First-principles data

1. Cs3(SO4)F (P-43m): HSE06 net moment 0.0 μB/atom
2. K2Ge2O3 (I213): r2SCAN net moment 0.0 μB/atom
3. Li2CdPb (Fm-3m): r2SCAN net moment 0.0 μB/atom
4. LuCoAl (Pnma): r2SCAN net moment 0.0 μB/atom